Compound	Space group	Case	Functional	Remark	Result
rutile tin dioxide	P4$_2$/mnm	substitutional scandium impurity at the tin site	DD-RSH-CAM	a lower state may be missing; this method missed its lab check on levels	zero phonon line (electron capture at charge 0) 2.33 eV; relaxation energy (electron capture at charge 0) 1.41 eV; mean phonon energy (electron capture at charge 0) 50 meV; lower bound on the Huang Rhys factor (electron capture at charge 0) 28.3; classical barrier to nonradiative capture (electron capture at charge 0) 0.15 eV; emission peak if radiative (electron capture at charge 0) 0.92 eV
alpha-Al2O3	R-3c	Ru on Al's site	r²SCAN with HSE06 band edges	-	zero phonon line (hole capture at charge -1) 4.54 eV; relaxation energy (hole capture at charge -1) 1.16 eV; mean phonon energy (hole capture at charge -1) 87 meV; lower bound on the Huang Rhys factor (hole capture at charge -1) 13.3; classical barrier to nonradiative capture (hole capture at charge -1) 2.45 eV; emission width at 300 K (hole capture at charge -1) 0.78 eV
anosovite-type tantalum(V) nitride	-	substitutional ruthenium impurity at the tantalum site, 8f Wyckoff site, 6 N neighbours, mean distance 2.09 Å	r²SCAN with HSE06 band edges	a charge may not be stable	zero phonon line (hole capture at charge -1) 1.41 eV; relaxation energy (hole capture at charge -1) 0.44 eV; mean phonon energy (hole capture at charge -1) 66 meV; lower bound on the Huang Rhys factor (hole capture at charge -1) 6.7; classical barrier to nonradiative capture (hole capture at charge -1) 0.53 eV; emission width at 300 K (hole capture at charge -1) 0.43 eV
ScAl7N8	Cm	Zr on Al's site, an ordered alloy, on the 2a site with 4 N neighbours at a mean 1.91 Å	r²SCAN with HSE06 band edges	this method missed its lab check on levels	zero phonon line (hole capture at charge 0) 4.31 eV; relaxation energy (hole capture at charge 0) 0.83 eV; mean phonon energy (hole capture at charge 0) 73 meV; lower bound on the Huang Rhys factor (hole capture at charge 0) 11.3; classical barrier to nonradiative capture (hole capture at charge 0) 3.66 eV; emission width at 300 K (hole capture at charge 0) 0.62 eV